First-principles data

PBEsol+SOC gives hexagonal Al2PtHf6 (space group P-62m) a resistivity at 300 K (a) of 220 μΩ cm and a resistivity at 300 K (c) of 49 μΩ cm.
DFT-r2SCAN predicts that PbLa3VO8 (space group Cmcm) (at 300 K) has a cubic forces at classical thermal displacements percent of harmonic of 16, a four phonon percent of heat carrying phonons scattering of 11 and a tunnelling percent of conductivity of 17.
r2SCAN+SOC gives n-type carriers in tetragonal PdK2Cl4 (space group P4/mmm) a Seebeck coefficient at 300 K (doping 1e+18 per cm³) of -560 μV/K, a Seebeck coefficient at 300 K (doping 1e+19 per cm³) of -363 μV/K, a Seebeck coefficient at 300 K (doping 1e+20 per cm³) of -179 μV/K and a Seebeck coefficient at 300 K (doping 1e+21 per cm³) of -54 μV/K.
HSE06+SOC gives holes in the valence band of 2H-MoS2 (space group P63/mmc) a highest power factor over relaxation time (300 K) of 3.5 ×10¹⁰ W/(m K² s), a highest power factor over relaxation time (600 K) of 10 ×10¹⁰ W/(m K² s) and a highest power factor over relaxation time (900 K) of 20 ×10¹⁰ W/(m K² s).
r2SCAN+rVV10 gives tetragonal Ba4As2S (space group I-42d) (at 300 kelvin) a lattice thermal conductivity within one 100 nm grain (a) of 0.83 W/(m K), a lattice thermal conductivity within one 100 nm grain (b) of 0.83 W/(m K) and a lattice thermal conductivity within one 100 nm grain (c) of 0.86 W/(m K).
DFT-r2SCAN predicts that orthorhombic WZnCa2N4 (space group Pmn21) has a largest Pockels coefficient of 1.98 pm/V, a largest n3r of 23.8 pm/V and a largest n3r over the permittivity along the field of 2.02 pm/V.
r2SCAN+rVV10 and r2SCAN gives BaSeS3 (space group Pnma) an electron Frohlich coupling of 1.65, an electron polaron binding of 38 meV, an electron polaron mass of 0.91 m_e and a mean longitudinal polar phonon of 22 meV.
DFT-r2SCAN gives Ca2BeSi2O7 (space group P-421m) a refractive indices for light polarised (across c) of 1.684 and a refractive indices for light polarised (along c) of 1.698. In the lab, it shows a refractive index of 1.664 (gugiaite, at 589 nm, in the basal plane) and a refractive index of 1.672 (gugiaite, at 589 nm, along c).